an isolated pair of neutral Cr and Te atoms, lowest electronic state found, classical scattering by the repulsive part of the potential, Cr striking Te at rest, by laboratory energy by scalar-relativistic r2SCAN (remark: not checked against measurements) => nuclear stopping cross section (at 141 eV) 268 eV Å², nuclear stopping cross section (at 422 eV) 496 eV Å², nuclear stopping cross section (at 1407 eV) 857 eV Å², nuclear stopping cross section (at 4222 eV) 1340 eV Å²
dissociative (e,2e) reaction of gas-phase CHF₂CF₂CHF₂ leading to neutral CHF₂CF₂CF₂ and the H⁺ ion, parent molecule: 1,1,2,2,3,3-hexafluoropropane by r2SCAN-D4//ωB97X-D3(BJ) => thermochemical threshold energy at 0 K 17.70 eV